compound & symmetry & system & functional & result \\
\hline
indium gallium telluride (InGaTe3) & Cmc21 & +3% uniaxial strain along [100] & rVV10 & lowest q = 0 optical phonon frequency ν_opt (minus sign if imaginary) 21.63 1/cm \\
scandium aluminum nitride (ScAlN2) & R-3m & at 10 GPa & GAM & lowest q = 0 optical phonon frequency ν_opt (minus sign if imaginary) 206.5 1/cm \\
Rb2CdGeSe4 & I-42m & - & DFT (PBEsol) & lowest q = 0 optical phonon frequency ν_opt (minus sign if imaginary) 51.51 1/cm; mean electronic dielectric constant ε_∞ 5.663; polarization-averaged long-wavelength refractive index 2.380; optical anisotropy Δn (n_e − n_o) 0.338 \\
Cu2YGaSe4 & I-42m & - & r2SCAN meta-GGA & lowest q = 0 optical phonon frequency ν_opt (minus sign if imaginary) 42.34 1/cm \\
In2Al5Sb4As3 & R3m & - & MACE-MPA-0 (machine-learned potential) & lowest q = 0 optical phonon frequency ν_opt (minus sign if imaginary) 25.75 1/cm \\
FePdPt2 & P4/mmm & +1.5% uniaxial strain along [110] & PET-OMat-S (machine-learned potential) & lowest q = 0 optical phonon frequency ν_opt (minus sign if imaginary) 102.5 1/cm \\
silver mercury scandium selenide (AgHg2ScSe4) & I-42m & - & SevenNet-l3i5 (machine-learned potential) & lowest q = 0 optical phonon frequency ν_opt (minus sign if imaginary) 14.12 1/cm \\
Si5GeSn4 & R3m & at 1 GPa & DFT (PBEsol) & lowest q = 0 optical phonon frequency ν_opt (minus sign if imaginary) 36.96 1/cm \\
In3AlP3As & Amm2 & - & r2SCAN+D3(BJ)-ATM & lowest q = 0 optical phonon frequency ν_opt (minus sign if imaginary) 53.14 1/cm; mean electronic dielectric constant ε_∞ 9.255; polarization-averaged long-wavelength refractive index 3.042 \\
InGa3AlP5 & Imm2 & - & DFT (PBEsol) & lowest q = 0 optical phonon frequency ν_opt (minus sign if imaginary) 62.37 1/cm \\
intermetallic Co5Al2 & R-3m & - & SevenNet-0 (machine-learned potential) & lowest q = 0 optical phonon frequency ν_opt (minus sign if imaginary) 133.7 1/cm \\
intermetallic TaRuNiZn & F-43m & - & r2SCAN meta-GGA & lowest q = 0 optical phonon frequency ν_opt (minus sign if imaginary) 172.6 1/cm \\